crystal	space group	theory	result
SnBa2Te4	P21/m, no. 11	r2SCAN+rVV10	density 5.43 g/cm³; energy above competing phases 37 meV/atom; cohesive energy 3.84 eV/atom
K6Rb6Cs2Si4Te3F24	R-3m, no. 166	DFT (r2SCAN)	volume 23 Å³/atom
TiCaTeO6	P312, no. 149	DFT (r2SCAN)	volume 13 Å³/atom
(100)-oriented CdMg2S3 surface	Cmc21, no. 36	r2SCAN+rVV10	surface energy 0.7 J/m2
ZnCdCa3As2S2	R-3m, no. 166	hybrid DFT (HSE06)	calculated least direct gap 1.52 eV; calculated band gap with spin-orbit coupling 1.42 eV
Zn7GeS8H8Cl8	P1, no. 1	DFT (r2SCAN)	energy of formation -0.8 eV/atom
GaNi4Ca	Cmmm, no. 65	DFT (r2SCAN)	energy of formation -0.3 eV/atom
AgLa2CsSe4	Cmcm, no. 63	r2SCAN+rVV10	bulk modulus 43 GPa